CdHg3Te4 in P-43m was studied in GGA-PBEsol, where its arithmetic mean of the Voigt and Reuss shear moduli equals 13.84 GPa, its VRH Young's modulus equals 37.38 GPa, its maximum zone-centre phonon frequency ω_max of the modelled cell equals 144.1 cm-1, its energy of mixing ΔE_mix (reference states: CdTe and HgTe, both in space group F-43m) equals 3.265 meV/atom, its Poisson's ratio (Hill) equals 0.351 and its speed of sound (longitudinal, polycrystalline) equals 2.860 km/s.
AuCu3-type YPt3 was studied in PET-OMAD-S (machine-learned potential) (remark: without LO-TO splitting), where its highest phonon wavenumber at q = 0 (without LO–TO splitting) equals 200 cm-1.